Crystal	Symmetry	Case	Method	Remark	Result
gallium monoarsenide	-	(Mg_Ga–O_As) defect complex, in its lowest form at each charge	DD-r²SCAN	-	transition level above valence band (-1/-2) 1.26 eV; pressure coefficient of the transition level's height above the valence band (-1/-2) -10 meV/GPa; pressure coefficient of the transition level's depth below the conduction band (-1/-2) 123 meV/GPa
W diffusion along the fcc Ir Σ3[1-10](111) STGB	-	-	DFT (r2SCAN)	this method missed its lab check	activation energy including any defect formation (along [1-10]) 4.10 eV; activation energy including any defect formation (along [11-2]) 4.10 eV; activation energy in the easiest direction minus the bulk's -0.77 eV; activation energy in the easiest direction minus the bulk's, plus the segregation energy -0.85 eV
β-Si3N4(10-10) with NH2 and NH coverages of 4.5 and 4.5 nm⁻²	-	etch step (*N)2SiF2 + HF(g) + HF(g) → (*N)SiF3 + *NH + HF(g) (HF breaking the Si-N back bond, with a second HF as the proton's relay; once the site has reacted with 1 HF), 1.32 nm² cell	r²SCAN+rVV10	-	highest occupied level of the slab (after the step, with any gaseous product gone, relative to vacuum) -5.08 eV; lowest unoccupied level of the slab (after the step, with any gaseous product gone, relative to vacuum) -0.97 eV; change in the cell's outward dipole (after the step, with any gaseous product gone, from the surface before the step) -0.08 e Å
cubic indium monophosphide	F-43m, No. 216	Cu_In at the perfect screw dislocation, Burgers vector 1/2⟨110⟩, line along ⟨110⟩, core structure: glide set, reconstructed with a double period, one defect per 16.7 Å of line	DFT (r2SCAN)	-	distance from Cu to its nearest atom (at the core, charge 0) 2.22 Å; Löwdin charge of Cu (at the core, charge 0) 0.69 e; distance of its best site from the core's centre (charge 0) 1.9 Å; excess Voronoi volume of its best site in the clean core (charge 0) 10.8 %
non-crystalline In–Ga–Zn oxide with [In]:[Ga]:[Zn] = 2:1:2	-	O atom (bonded to 2 In and 2 Ga; 3.25 Å from the defect) at an O vacancy with one H 2.3 Å away (charge -1; as H on metal; the missing O was bonded to 2 In and 1 Zn; the metals nearest to the vacant site are In at 1.6 Å, In at 1.8 Å, Zn at 2.3 Å, Zn at 2.8 Å and Zn at 3.3 Å)	DFT (r2SCAN)	not checked against measurements; a learned potential made the glass; metals trap two of the electrons, and in HSE06 such forms are almost never as stable as charge +1; without the cell's charged background, about 0.2 eV higher per unit of positive charge; with the core hole its sign may differ	initial-state O 1s binding-energy shift (relative to its element's mean in the defect-free film) 0.59 eV; initial-state O 1s binding-energy shift (relative to the same atom without the defect) -0.20 eV
antiparallel bilayer of WS2 sliding from AbA BaB to AbA CbC stacking	-	sites lettered from the bottom, anions in capitals	rev-vdW-DF2	not checked against measurements; this method probably binds layers somewhat too strongly	interlayer binding energy (in AbA BaB stacking) 22.59 meV/Å²; sliding barrier (out of AbA BaB stacking) 23.84 meV per unit cell; sliding barrier per area (out of AbA BaB stacking) 2.739 meV/Å²; sliding barrier (out of AbA CbC stacking) 4.77 meV per unit cell
rhombohedral LaAlO3	R-3c	vacancy of La next to interstitial H, charge -2, C2 symmetry, local vibrational mode: the highest of 2, mainly a stretch of O-H	RPBE at r²SCAN's lattice	-	harmonic wavenumber 3632 cm-1
monoclinic ZrO2 (P21/c) alloyed with Sn at 6.25% of the metal sites	-	clamped to the polar phase's (111) plane at 0% biaxial strain, in its own lowest orientation, one quasi-random Zr30Sn2O64 cell	DFT (r2SCAN)	not checked against measurements; the monoclinic phase is strongly distorted	shortest edge of the pseudocubic cell 5.099 Å; middle edge of the pseudocubic cell 5.205 Å; longest edge of the pseudocubic cell 5.434 Å
the gas-phase protolysis Ni(CH2CHCH2)Cp + CH3CH2OH → Ni(CH2CHCH2)(CH3CH2O) + CpH	-	-	CCSD(T)//ωB97X-D3(BJ)	the same calculation in ωB97M-V missed its lab check on transition metals' reaction enthalpies; a large T1 diagnostic	reaction enthalpy at 298 K 142.9 kJ/mol
cubic diamond (carbon)	-	point defect C_i, net spin 1 μB at charge -1 and 0 μB at charge -2, in a metastable form at charge -2	HISS	one charge would lose its carrier to a band; such barriers missed their lab check, and real ones can be far lower	classical capture barrier from the configuration-coordinate curves (electron capture at charge -1) 0.04 eV; Marcus capture barrier (electron capture at charge -1) 0.04 eV
amorphous indium gallium oxide with an atomic In:Ga ratio of 1:5	-	O atom (bonded to 1 In and 2 Ga; 1.76 Å from the defect) at interstitial H (charge +1; as a hydroxyl; nearest metals Ga at 2.3 Å, Ga at 2.5 Å, Ga at 2.7 Å, In at 2.9 Å and In at 3.1 Å)	DFT (r2SCAN)	not checked against measurements; a learned potential made the glass; without the cell's charged background, about 0.2 eV higher per unit of positive charge; with the core hole its sign may differ	initial-state O 1s binding-energy shift (relative to its element's mean in the defect-free film) -0.12 eV; initial-state O 1s binding-energy shift (relative to the same atom without the defect) 0.73 eV
dissociation of adsorbed AlH2(CH3) into adsorbed AlH2 and CH3 on the Al-terminated NiAl(100) surface	-	-	r²SCAN+rVV10//rev-vdW-DF2	this method puts whole depositions too far uphill	reaction energy (each species adsorbed separately) -0.02 eV